Computed values

PtAsBr in P3m1, sheet, 4 layers by PBE+D3(BJ) → mean NN distance 2.550 angstrom, thickness between the outermost atoms 20.70 angstrom, average interlayer spacing 5.884 angstrom
ZrTiSi4 in F222 by MACE-MPA-0 (machine-learned potential) → volume per atom 15.3 Å³ per atom
TiO2(001) in Pnma, 9.0 Å thick by PBE (remark: doubtful: it includes the strain energy of another functional's geometry) → surface energy γ 0.65 J/m² [experimental value: TiO2 (rutile, P42/mnm): mean surface energy 2.2 J/m² (anhydrous surface)]
GaBAs2(11-20) in R3m, 7.5 Å thick by HSE06@PBE → theoretical lowest direct bandgap 1.587 eV